Relaxed structures from a DFT study of a Ge vacancy near the interface of SiO2 on relaxed Si0.25Ge0.75(001)

They can include metastable forms and reference structures, such as a clean host or a free molecule. Learned potentials proposed many of the starting structures, and made any amorphous part.

A periodic cell (Ge69H4O72Si66, charge -2), relaxed in r2SCAN:
211
Lattice="11.2212 0 0 0 11.2212 0 0.0683 0.5976 30.4881" pbc="T T T"
O 10.804 0.586 0.222
Si 0.326 2.049 0.365
Ge 1.767 7.417 0.482
O 5.335 9.26 0.511
O 3.529 11.174 0.458
Ge 6.685 1.138 0.558
Si 10.02 4.021 0.669
Si 4.901 4.864 0.773
Si 6.906 6.299 0.764
Si 9.987 10.492 0.8
O 1.688 1.692 1.235
Si 5.975 8.347 1.74
Si 2.736 0.55 1.793
Ge 5.736 2.956 1.948
Ge 2.945 5.784 1.925
Ge 0.141 8.736 1.856
Ge 8.369 0.276 2.16
Ge 8.669 5.452 2.174
Ge 1.279 4.189 3.048
Ge 9.991 1.897 3.214
Ge 4.351 7.292 3.242
Ge 1.573 10.131 3.241
Ge 4.213 1.656 3.331
Ge 9.96 7.225 3.306
Ge 7.084 9.827 3.317
Ge 7.144 4.2 3.556
Ge 0.009 0.244 4.628
Ge 5.619 0.102 4.663
Si 2.805 3.09 4.65
Ge 0.157 5.743 4.65
Ge 5.654 5.773 4.717
Si 8.542 8.571 4.735
Si 2.954 8.699 4.654
Si 8.588 2.909 4.887
Ge 1.477 1.622 6.049
Ge 1.519 7.241 6.02
Ge 7.087 1.518 6.103
Si 4.219 4.375 6.074
Si 9.917 4.421 6.123
Ge 7.121 7.179 6.1
Si 4.253 10.005 6.121
Si 9.913 9.999 6.062
Ge 2.863 0.191 7.497
Ge 0.072 3.01 7.496
Ge 5.642 2.977 7.464
Ge 2.882 5.806 7.475
Ge 8.511 5.771 7.531
Ge 0.076 8.613 7.47
Ge 5.67 8.609 7.484
Ge 8.506 11.337 7.503
Ge 4.245 1.608 8.948
Ge 9.877 1.593 8.922
Ge 7.083 4.345 8.93
Ge 1.484 4.388 8.932
Ge 4.257 7.213 8.928
Ge 9.873 7.226 8.946
Ge 1.479 9.988 8.946
Ge 7.089 9.97 8.947
Si 2.877 3.02 10.348
Si 8.5 2.977 10.334
Ge 0.029 5.756 10.348
Ge 5.639 5.763 10.332
Si 2.882 8.602 10.348
Si 8.465 8.603 10.35
Ge 0.045 11.39 10.365
Ge 5.662 11.393 10.354
Ge 1.486 1.63 11.75
Ge 7.107 1.611 11.75
Si 9.849 4.344 11.733
Si 4.234 4.386 11.735
Ge 1.472 7.172 11.722
Ge 7.054 7.194 11.73
Si 4.26 9.98 11.721
Si 9.828 9.981 11.707
Ge 5.673 3.063 13.128
Ge 8.444 5.734 13.111
Ge 11.195 8.558 13.062
Ge 2.918 11.401 13.12
Ge 0.039 3.019 13.187
Ge 2.84 5.73 13.181
Ge 5.605 8.581 13.159
Ge 8.499 11.377 13.161
Ge 1.399 9.974 14.401
Ge 9.84 7.107 14.537
Ge 4.349 1.623 14.555
Ge 9.855 1.616 14.617
Ge 4.15 7.201 14.619
Ge 7.095 9.931 14.561
Ge 1.454 4.356 14.712
Ge 7.014 4.467 14.655
Si 8.505 8.536 15.934
Si 2.663 8.606 15.908
Si 2.891 2.884 16.037
Si 8.428 3.024 15.979
Ge 0.089 11.359 15.951
Ge 5.761 11.378 15.982
Ge 11.237 5.831 16.13
Ge 5.576 5.92 16.127
Ge 3.771 10.383 17.021
Si 2.046 0.875 17.128
Si 10.301 9.531 17.118
Si 7.212 1.558 17.339
Si 0.826 7.851 17.253
Si 4.276 4.301 17.382
Si 7.052 7.389 17.435
Ge 9.885 4.223 17.494
H 10.902 3.18 17.986
O 8.402 0.919 18.319
O 7.731 6.296 18.43
O 3.322 5.098 18.51
O 6.454 8.536 18.476
H 3.972 10.03 18.492
Si 5.551 2.669 18.553
O 9.87 9.953 18.666
O 1.867 0.829 18.797
O 1.01 7.718 18.91
O 4.382 1.603 19.021
Si 8.862 5.503 19.263
Si 8.972 11.081 19.401
O 0.892 5.218 19.617
Si 2.935 1.596 19.742
Si 2.392 4.649 19.758
O 9.941 6.598 19.817
O 2.314 3.066 19.875
O 6.237 3.174 19.937
Si 0.328 6.699 19.966
Si 6.604 9.149 19.969
O 7.657 10.373 20.048
O 9.912 0.602 20.523
O 5.146 9.649 20.514
O 8.119 4.855 20.57
Si 6.678 4.261 21.029
O 7.109 8.016 21.034
O 5.522 5.391 21.093
O 3.156 1.009 21.219
O 2.934 5.184 21.169
O 0.713 7.134 21.472
O 3.987 7.503 21.527
Si 4.19 5.929 21.826
Si 4.415 9.027 21.834
Si 10.516 11.456 21.995
O 10.062 9.921 22.195
O 0.911 11.483 22.224
O 3.115 9.868 22.279
O 6.787 3.492 22.437
Si 2.522 11.382 22.431
Si 6.914 8.028 22.647
Si 0.493 6.8 23.036
O 5.591 8.935 22.975
O 9.839 1.205 23.095
O 10.912 5.403 23.221
O 6.735 6.518 23.185
O 4.131 5.602 23.413
O 8.186 8.603 23.407
Si 9.704 9.082 23.519
O 10.778 7.918 23.705
O 1.878 6.793 23.85
O 3.027 0.705 23.868
Si 6.496 3.07 23.969
O 5.121 2.252 24.154
Si 9.273 1.924 24.435
O 7.666 2.047 24.403
O 9.877 3.405 24.483
Si 10.09 4.986 24.56
Si 3.156 6.157 24.599
O 8.702 5.8 24.706
Si 7.1 5.941 24.665
O 6.482 4.449 24.834
O 9.751 9.996 24.806
Si 4.012 1.394 24.972
O 3.921 7.32 25.42
O 2.745 4.966 25.598
O 6.521 7.025 25.73
O 9.671 1.122 25.78
O 3.121 2.409 25.85
O 10.985 5.366 25.835
O 4.704 11.554 25.996
Si 10.195 10.839 26.074
O 0.586 10.846 26.212
Si 5.149 7.567 26.458
Si 3.197 3.812 26.649
O 5.125 9.131 26.892
O 4.696 4.103 27.161
Si 4.453 10.569 27.288
Si 10.784 5.231 27.432
O 9.568 10.129 27.382
O 2.846 10.456 27.457
Si 1.37 11.063 27.625
O 9.281 5.704 27.821
O 4.992 6.655 27.776
O 10.972 3.671 27.854
O 1.284 1.404 27.973
O 2.292 3.759 27.973
O 0.655 6.229 28.102
O 6.899 4.776 28.241
Si 5.323 5.128 28.246
Si 1.025 2.903 28.563
O 5.017 11.132 28.708
Si 10.258 9.677 28.79
O 0.577 10.218 28.754
Si 8.185 5.423 28.986
O 10.349 8.094 29.055
Si 0.302 7.022 29.501
O 4.665 4.958 29.699
O 7.623 6.788 29.696
H 7.402 2.255 29.762
O 9.398 10.389 29.945
O 8.836 4.381 30.05
H 2.79 9.027 30.334
Si 5.074 11.325 30.363
O 10.922 5.863 30.457

A periodic cell (Ge69H4O72Si66, charge -2), relaxed in r2SCAN:
211
Lattice="11.2212 0 0 0 11.2212 0 0.0683 0.5976 30.4881" pbc="T T T"
O 3.406 0.046 0.474
Ge 6.645 1.137 0.575
Si 9.693 4.243 0.609
Ge 1.739 7.418 0.556
O 5.181 9.331 0.598
O 10.451 2.839 0.737
Si 6.794 6.414 0.737
Si 4.875 4.884 0.755
Si 0.311 1.557 0.947
Si 10.217 10.675 0.887
Si 2.531 0.586 1.823
Si 5.897 8.394 1.764
Ge 5.685 2.954 1.948
Ge 0.151 8.757 1.94
Ge 2.938 5.761 1.951
Ge 8.383 0.24 2.132
Ge 8.522 5.578 2.19
Ge 1.353 4.1 3.073
Ge 4.144 1.633 3.323
Ge 10.095 1.647 3.326
Ge 4.369 7.234 3.289
Ge 9.96 7.215 3.333
Ge 7.103 9.815 3.324
Ge 1.644 10.061 3.345
Ge 7.139 4.157 3.547
Ge 0.171 5.682 4.628
Ge 5.617 11.31 4.645
Si 2.838 3.061 4.724
Si 2.998 8.618 4.728
Si 8.663 2.888 4.84
Ge 5.674 5.711 4.763
Si 8.548 8.546 4.766
Ge 0.08 11.311 4.785
Ge 1.53 7.168 6.044
Ge 7.134 1.488 6.068
Ge 1.513 1.581 6.112
Si 4.25 4.331 6.137
Si 9.954 4.386 6.131
Ge 7.136 7.143 6.126
Si 4.297 9.973 6.147
Si 9.917 9.909 6.157
Ge 2.905 0.147 7.534
Ge 5.7 2.934 7.48
Ge 0.091 2.972 7.527
Ge 8.538 5.731 7.543
Ge 2.897 5.757 7.516
Ge 0.099 8.53 7.525
Ge 5.699 8.577 7.516
Ge 8.516 11.309 7.526
Ge 9.892 1.558 8.946
Ge 4.293 1.567 8.967
Ge 1.504 4.343 8.969
Ge 7.117 4.31 8.954
Ge 4.276 7.182 8.95
Ge 9.894 7.162 8.989
Ge 1.506 9.942 8.968
Ge 7.113 9.938 8.978
Ge 5.663 5.73 10.347
Si 8.526 2.945 10.362
Si 2.911 2.977 10.365
Ge 0.051 5.705 10.388
Si 2.906 8.567 10.375
Si 8.492 8.566 10.373
Ge 0.068 11.352 10.379
Ge 5.691 11.356 10.386
Si 4.259 4.353 11.75
Ge 1.493 7.137 11.742
Ge 7.075 7.161 11.749
Si 4.282 9.947 11.745
Si 9.853 9.947 11.725
Ge 1.512 1.591 11.764
Ge 7.131 1.58 11.773
Si 9.871 4.302 11.768
Ge 5.695 3.033 13.146
Ge 8.464 5.702 13.133
Ge 11.221 8.527 13.078
Ge 2.94 11.368 13.139
Ge 0.066 2.98 13.209
Ge 2.861 5.695 13.194
Ge 5.628 8.552 13.177
Ge 8.525 11.347 13.177
Ge 1.419 9.947 14.418
Ge 4.368 1.597 14.571
Ge 9.877 1.584 14.636
Ge 9.864 7.079 14.55
Ge 4.164 7.174 14.624
Ge 7.117 9.907 14.575
Ge 1.477 4.325 14.728
Ge 7.03 4.44 14.674
Si 8.533 8.515 15.939
Si 2.686 8.58 15.92
Si 8.448 2.995 15.993
Ge 0.112 11.332 15.967
Ge 5.781 11.353 15.996
Si 2.913 2.857 16.054
Ge 0.043 5.806 16.142
Ge 5.582 5.9 16.132
Ge 3.792 10.357 17.033
Si 2.068 0.848 17.145
Si 10.326 9.506 17.131
Si 0.852 7.828 17.265
Si 7.222 1.537 17.354
Si 4.28 4.293 17.397
Si 7.06 7.376 17.416
Ge 9.903 4.203 17.499
H 10.915 3.165 18.012
O 8.402 0.887 18.338
O 7.721 6.271 18.407
O 6.473 8.538 18.449
O 3.301 5.083 18.513
H 3.99 10.006 18.504
Si 5.566 2.669 18.563
O 9.903 9.939 18.677
O 1.891 0.798 18.814
O 1.04 7.706 18.923
O 4.392 1.612 19.034
Si 8.87 5.505 19.239
Si 8.998 11.059 19.414
O 0.879 5.22 19.658
Si 2.944 1.593 19.753
Si 2.376 4.635 19.765
O 9.937 6.623 19.766
O 2.287 3.051 19.867
O 6.268 3.17 19.942
Si 0.316 6.71 19.974
Si 6.622 9.124 19.951
O 7.702 10.323 20.071
O 9.941 0.602 20.519
O 5.174 9.654 20.495
O 8.139 4.872 20.557
Si 6.704 4.273 21.019
O 7.079 7.947 20.989
O 5.53 5.386 21.08
O 3.184 1.024 21.234
O 2.94 5.153 21.176
O 3.973 7.497 21.437
O 0.633 7.168 21.487
Si 4.192 5.936 21.792
Si 4.421 9.008 21.791
Si 10.549 11.488 21.998
O 3.129 9.856 22.242
O 10.067 9.971 22.235
O 0.944 11.491 22.229
O 6.852 3.525 22.431
Si 2.554 11.372 22.43
Si 6.908 7.965 22.603
O 5.583 8.868 22.941
O 9.892 1.27 23.08
Si 0.455 6.875 23.064
O 6.761 6.472 23.19
O 10.872 5.492 23.308
O 8.2 8.544 23.308
O 4.146 5.674 23.391
Si 9.663 9.118 23.531
O 1.876 6.859 23.8
O 10.8 8.022 23.773
O 3.091 0.657 23.873
Si 6.531 3.081 23.947
O 5.144 2.275 24.065
O 7.678 2.034 24.383
Si 9.29 1.96 24.419
O 9.834 3.461 24.483
Si 10.069 5.032 24.642
Si 3.147 6.23 24.552
Si 7.087 5.948 24.7
O 6.504 4.439 24.846
O 8.691 5.858 24.825
O 9.506 10.021 24.825
Si 4.073 1.421 24.929
O 3.875 7.417 25.37
O 2.724 5.026 25.529
O 3.15 2.455 25.749
O 6.45 7.039 25.728
O 9.714 1.164 25.758
O 10.98 5.313 25.934
O 0.534 10.711 26.026
Si 10.138 10.845 26.028
O 4.834 11.672 25.998
Si 5.087 7.644 26.427
Si 3.168 3.852 26.554
O 5.121 9.209 26.854
O 4.635 4.175 27.125
O 2.86 10.618 27.223
Si 4.474 10.662 27.248
O 9.582 10.218 27.406
Si 1.349 11.105 27.384
Si 10.752 5.293 27.535
O 1.058 1.456 27.577
O 4.827 6.752 27.745
O 2.216 3.749 27.836
O 9.253 5.845 27.841
O 10.914 3.765 28.086
O 6.819 5.005 28.074
Si 5.228 5.236 28.189
O 0.604 6.34 28.162
Si 1.002 2.843 28.418
O 0.705 10.273 28.61
O 4.916 11.154 28.738
Si 10.362 9.847 28.789
Si 8.05 5.633 28.906
O 10.345 8.278 29.155
Si 0.234 7.124 29.562
O 4.659 5.001 29.669
O 7.496 6.98 29.653
H 7.354 2.256 29.774
O 9.683 10.764 29.907
O 1.162 2.461 29.957
O 8.553 4.568 30.009
O 10.74 5.97 30.446
H 2.764 9.009 30.381
Si 4.944 11.381 30.402

A periodic cell (Ge69H4O72Si66, charge +2), relaxed in HSE06:
211
Lattice="11.2212 0 0 0 11.2212 0 0.0683 0.5976 30.4881" pbc="T T T"
O 10.699 5.148 0.271
O 3.476 0.1 0.394
O 11.194 0.223 0.391
Ge 6.641 1.2 0.357
Ge 1.671 7.343 0.475
O 5.19 9.419 0.551
Si 4.884 4.877 0.722
Si 6.712 6.497 0.664
Si 10.067 10.315 0.754
Si 9.466 4.329 0.972
Si 0.718 1.513 1.059
Si 5.95 8.505 1.669
Ge 8.414 0.368 1.845
Si 2.741 0.516 1.82
Ge 5.769 2.979 1.872
Ge 3.041 5.901 1.863
Ge 0.141 8.64 1.906
Ge 8.324 5.878 2.278
Ge 9.931 2.312 2.435
Ge 1.663 10.036 3.207
Ge 7.177 9.983 3.235
Ge 4.265 1.671 3.277
Ge 4.454 7.347 3.29
Ge 9.924 7.322 3.375
Ge 7.097 4.257 3.531
Ge 1.793 4.662 3.525
Ge 5.685 0.149 4.624
Si 8.776 2.964 4.629
Ge 0.048 5.819 4.739
Si 3.023 8.678 4.715
Si 8.552 8.696 4.747
Ge 0.285 0.097 4.796
Si 2.995 3.035 4.786
Ge 5.677 5.807 4.794
Ge 7.257 1.546 5.957
Ge 1.544 1.674 6.132
Si 9.959 4.364 6.127
Ge 1.621 7.241 6.069
Ge 7.172 7.244 6.103
Si 4.341 10.035 6.111
Si 9.93 10.033 6.11
Si 4.331 4.425 6.188
Ge 5.811 2.98 7.437
Ge 2.958 0.17 7.532
Ge 8.562 0.178 7.521
Ge 8.553 5.781 7.502
Ge 0.141 8.619 7.499
Ge 5.722 8.634 7.511
Ge 0.113 3.026 7.563
Ge 2.926 5.793 7.561
Ge 4.358 1.635 8.928
Ge 7.155 4.378 8.948
Ge 9.917 7.217 8.943
Ge 9.925 1.602 8.967
Ge 1.526 4.398 8.993
Ge 4.314 7.244 8.957
Ge 1.546 9.999 8.97
Ge 7.139 10.007 8.951
Si 2.957 3.018 10.346
Ge 5.692 5.778 10.347
Si 8.512 8.614 10.337
Si 8.55 3 10.354
Ge 0.075 5.777 10.38
Si 2.932 8.605 10.379
Ge 0.1 11.394 10.39
Ge 5.72 11.404 10.374
Si 4.288 4.394 11.738
Si 9.889 4.361 11.749
Ge 1.517 7.185 11.75
Ge 7.106 7.215 11.739
Si 4.31 9.989 11.73
Si 9.877 9.971 11.707
Ge 1.561 1.63 11.758
Ge 7.157 1.631 11.764
Ge 5.719 3.074 13.135
Ge 8.488 5.748 13.122
Ge 11.229 8.556 13.083
Ge 2.969 11.392 13.137
Ge 0.086 3.024 13.178
Ge 2.887 5.727 13.184
Ge 5.647 8.59 13.171
Ge 8.547 11.373 13.152
Ge 1.442 9.965 14.412
Ge 4.396 1.622 14.55
Ge 9.898 1.611 14.607
Ge 9.874 7.109 14.562
Ge 4.187 7.202 14.626
Ge 7.143 9.941 14.567
Ge 1.489 4.364 14.71
Ge 7.059 4.48 14.654
Si 8.532 8.537 15.948
Si 2.694 8.596 15.922
Ge 0.124 11.349 15.935
Si 2.918 2.868 15.998
Si 8.472 3.026 15.958
Ge 5.805 11.392 15.977
Ge 0.046 5.82 16.143
Ge 5.618 5.916 16.117
Ge 3.823 10.378 17.003
Si 2.088 0.861 17.095
Si 10.333 9.532 17.122
Si 7.248 1.584 17.34
Si 4.301 4.28 17.323
Si 0.854 7.842 17.287
Ge 9.94 4.178 17.487
Si 7.083 7.375 17.458
H 10.963 3.117 17.92
O 8.449 0.941 18.278
O 7.788 6.227 18.349
O 3.353 5.112 18.408
Si 5.543 2.663 18.534
O 6.5 8.474 18.531
H 4.041 10.021 18.47
O 9.889 9.979 18.64
O 1.899 0.802 18.745
O 1.009 7.689 18.934
O 4.413 1.548 18.961
Si 8.882 5.446 19.241
Si 8.985 11.101 19.381
O 0.933 5.171 19.504
Si 2.965 1.574 19.693
O 2.377 3.055 19.735
Si 2.441 4.634 19.663
O 9.963 6.53 19.781
O 6.109 3.274 19.913
Si 0.344 6.611 19.954
Si 6.635 9.16 20.001
O 7.652 10.409 19.98
O 9.901 0.605 20.515
O 8.111 4.805 20.52
O 5.169 9.658 20.507
Si 6.648 4.3 21.016
O 3.008 5.144 21.065
O 7.182 8.115 21.124
O 3.137 1.029 21.183
O 5.584 5.505 21.158
O 3.92 7.536 21.418
O 0.711 6.882 21.492
Si 4.17 5.985 21.767
Si 4.381 9.034 21.793
Si 10.495 11.431 21.982
O 3.085 9.886 22.214
O 10.092 9.879 22.157
O 0.882 11.513 22.189
O 6.745 3.486 22.393
Si 2.487 11.39 22.379
Si 6.924 8.141 22.73
Si 0.377 6.638 23.05
O 5.501 8.9 22.981
O 9.761 1.119 23.1
O 6.899 6.619 23.261
O 10.947 5.194 23.406
O 4.034 5.723 23.359
O 10.431 7.645 23.465
O 8.086 8.915 23.525
Si 9.689 9.048 23.471
O 2.977 0.698 23.826
Si 6.423 3.079 23.917
O 1.72 6.851 23.924
O 5.032 2.293 24.114
Si 9.142 1.792 24.432
O 7.557 2.025 24.352
O 9.828 3.223 24.645
Si 3.06 6.216 24.561
Si 10.065 4.801 24.708
Si 7.114 5.922 24.706
O 6.408 4.463 24.774
O 10.2 9.79 24.779
Si 3.949 1.401 24.91
O 8.697 5.653 24.876
O 3.846 7.344 25.416
O 2.694 4.977 25.529
O 9.38 0.849 25.729
O 3.046 2.389 25.819
O 6.466 6.968 25.786
O 4.646 11.565 25.944
O 10.93 5.104 26.04
Si 10.202 10.727 26.053
Si 5.085 7.574 26.429
O 0.518 11.114 26.362
Si 3.099 3.811 26.561
O 5.096 9.141 26.869
O 4.564 4.115 27.171
Si 4.41 10.577 27.211
O 9.613 9.879 27.318
O 2.817 10.457 27.46
Si 10.68 4.999 27.611
Si 1.359 11.059 27.73
O 4.859 6.699 27.779
O 2.153 3.741 27.864
O 9.199 5.554 27.975
O 10.854 3.471 28.162
Si 5.154 5.173 28.218
O 6.728 4.819 28.301
O 1.344 1.315 28.371
O 0.531 5.974 28.355
O 4.973 11.163 28.649
Si 1.064 2.87 28.659
Si 10.28 9.509 28.737
O 0.602 10.02 28.729
Si 7.997 5.468 29.029
O 10.292 7.957 29.194
H 7.304 2.375 29.567
O 4.508 5.02 29.7
Si 0.146 6.821 29.674
O 7.515 6.9 29.671
O 9.468 10.323 29.882
O 1.135 3.093 30.285
O 8.494 4.51 30.261
H 2.697 8.909 30.281
Si 4.985 11.419 30.256

A periodic cell (Ge69H4O72Si66, charge +2), relaxed in HSE06:
211
Lattice="11.2212 0 0 0 11.2212 0 0.0683 0.5976 30.4881" pbc="T T T"
O 10.833 5.374 0.053
O 3.46 0.072 0.37
O 11.024 0.456 0.359
Ge 1.704 7.491 0.388
Ge 6.597 1.201 0.455
Si 0.701 1.819 0.467
O 5.233 9.359 0.542
Si 9.906 4.24 0.734
Si 4.928 4.864 0.715
Si 6.864 6.365 0.708
Si 10.069 10.418 0.761
O 10.905 2.982 1.147
Si 2.598 0.668 1.667
Ge 3.001 5.909 1.747
Si 5.924 8.388 1.67
Ge 8.275 0.176 1.932
Ge 5.711 2.971 1.934
Ge 0.14 8.71 1.874
Ge 8.57 5.569 2.212
Ge 4.148 1.664 3.25
Ge 1.594 10.162 3.174
Ge 4.362 7.329 3.273
Ge 9.912 7.291 3.302
Ge 7.037 9.82 3.316
Ge 7.075 4.244 3.535
Ge 1.797 4.716 3.49
Ge 9.502 1.402 3.622
Ge 5.564 0.118 4.619
Si 2.939 8.736 4.638
Ge 0.099 0.18 4.704
Ge 0.031 5.837 4.727
Ge 5.646 5.809 4.748
Si 2.924 3.044 4.778
Si 8.521 8.61 4.752
Si 8.477 3.031 4.964
Ge 7.033 1.469 6.122
Ge 1.462 1.66 6.12
Ge 7.117 7.212 6.126
Ge 1.569 7.28 6.053
Si 4.25 10.011 6.122
Si 9.88 9.986 6.116
Si 4.283 4.427 6.164
Si 9.929 4.411 6.201
Ge 2.875 0.192 7.514
Ge 5.668 2.991 7.529
Ge 2.886 5.817 7.529
Ge 0.071 8.614 7.514
Ge 5.664 8.631 7.506
Ge 8.5 11.348 7.542
Ge 0.071 3.017 7.579
Ge 8.505 5.798 7.558
Ge 4.249 1.604 8.978
Ge 9.866 1.59 8.97
Ge 1.491 4.409 8.985
Ge 7.106 4.365 8.976
Ge 4.269 7.234 8.963
Ge 9.874 7.228 8.985
Ge 1.49 9.999 8.97
Ge 7.077 9.979 8.98
Si 2.888 3.026 10.373
Si 8.504 2.985 10.37
Ge 0.034 5.772 10.391
Ge 5.644 5.776 10.361
Si 2.886 8.612 10.373
Si 8.463 8.612 10.371
Ge 0.05 11.39 10.394
Ge 5.666 11.403 10.39
Si 4.263 9.983 11.742
Si 9.831 9.979 11.726
Ge 1.498 1.631 11.773
Ge 7.109 1.622 11.78
Si 9.852 4.349 11.759
Si 4.245 4.39 11.754
Ge 1.483 7.188 11.754
Ge 7.062 7.203 11.758
Ge 8.449 5.737 13.131
Ge 11.196 8.561 13.085
Ge 2.928 11.402 13.142
Ge 0.045 3.025 13.201
Ge 5.68 3.074 13.15
Ge 2.852 5.733 13.196
Ge 5.605 8.588 13.179
Ge 8.508 11.38 13.172
Ge 1.406 9.975 14.416
Ge 4.357 1.625 14.567
Ge 9.86 1.616 14.628
Ge 9.846 7.103 14.554
Ge 4.16 7.202 14.641
Ge 7.103 9.937 14.571
Ge 1.463 4.364 14.722
Ge 7.024 4.474 14.674
Si 8.508 8.536 15.932
Si 2.667 8.608 15.918
Ge 0.097 11.359 15.948
Si 2.896 2.883 16.028
Si 8.445 3.032 15.984
Ge 5.77 11.387 15.984
Ge 11.241 5.825 16.139
Ge 5.59 5.919 16.139
Ge 3.786 10.386 17.018
Si 2.058 0.876 17.116
Si 10.306 9.528 17.107
Si 7.223 1.569 17.343
Si 0.83 7.848 17.263
Si 4.283 4.291 17.372
Ge 9.918 4.201 17.505
Si 7.072 7.383 17.451
H 10.945 3.146 17.944
O 8.418 0.916 18.282
O 7.787 6.27 18.378
O 3.34 5.097 18.482
O 6.477 8.509 18.492
H 4.001 10.023 18.483
Si 5.542 2.661 18.551
O 9.86 9.95 18.633
O 1.871 0.826 18.767
O 1 7.709 18.907
O 4.38 1.58 18.972
Si 8.884 5.484 19.263
Si 8.975 11.081 19.38
O 0.924 5.211 19.583
Si 2.942 1.588 19.719
Si 2.419 4.641 19.738
O 2.334 3.06 19.819
O 9.962 6.564 19.821
O 6.178 3.208 19.929
Si 0.346 6.673 19.971
Si 6.619 9.151 19.979
O 7.652 10.39 20.009
O 9.926 0.589 20.485
O 8.118 4.822 20.535
O 5.157 9.64 20.504
Si 6.67 4.271 21.02
O 2.98 5.151 21.146
O 5.562 5.44 21.118
O 7.151 8.052 21.058
O 3.159 1.009 21.192
O 0.738 7.065 21.481
O 3.958 7.509 21.483
Si 4.197 5.95 21.805
Si 4.409 9.021 21.815
Si 10.527 11.432 21.953
O 10.101 9.888 22.145
O 0.913 11.492 22.198
O 3.122 9.877 22.261
O 6.778 3.484 22.413
Si 2.52 11.383 22.4
Si 6.935 8.066 22.667
Si 0.498 6.769 23.046
O 5.564 8.9 22.971
O 9.806 1.147 23.052
O 6.843 6.549 23.206
O 10.988 5.347 23.297
O 4.132 5.659 23.4
O 8.157 8.735 23.441
Si 9.716 9.08 23.476
O 10.695 7.839 23.646
O 3.018 0.718 23.84
Si 6.493 3.066 23.941
O 1.864 6.84 23.897
O 5.095 2.295 24.158
Si 9.225 1.882 24.363
O 7.621 1.994 24.359
O 9.811 3.363 24.398
Si 10.109 4.912 24.581
Si 3.161 6.185 24.59
Si 7.166 5.933 24.669
O 6.537 4.444 24.812
O 8.767 5.787 24.792
O 9.919 9.973 24.767
Si 4 1.399 24.931
O 3.935 7.313 25.455
O 2.765 4.971 25.582
O 9.637 1.115 25.732
O 6.553 6.99 25.753
O 3.114 2.389 25.858
O 10.996 5.109 25.918
Si 10.229 10.871 26.018
O 4.685 11.545 25.958
O 0.61 10.958 26.236
Si 5.188 7.56 26.445
Si 3.208 3.808 26.603
O 5.174 9.124 26.896
O 4.697 4.101 27.155
Si 4.465 10.551 27.224
O 9.588 10.15 27.328
Si 10.789 5.098 27.496
O 2.869 10.395 27.456
Si 1.415 11.039 27.626
O 5.034 6.667 27.796
O 9.296 5.609 27.883
O 2.313 3.755 27.956
O 1.392 1.345 28.129
O 10.999 3.603 28.124
O 0.629 6.157 28.142
Si 5.308 5.131 28.22
O 6.872 4.732 28.331
Si 1.146 2.858 28.623
Si 10.269 9.678 28.704
O 0.604 10.154 28.725
O 5.002 11.147 28.669
Si 8.165 5.404 29.002
O 10.308 8.095 29.009
Si 0.244 7.035 29.446
H 7.392 2.328 29.712
O 4.627 4.965 29.686
O 7.64 6.796 29.699
O 9.458 10.407 29.901
O 8.814 4.418 30.145
H 2.802 9.078 30.344
Si 4.987 11.377 30.283
